{"formula": "Ti2TaSiC4", "sg": "#156", "xc": "r²SCAN+rVV10", "mean atomic volume [Å³/atom]": 12.6}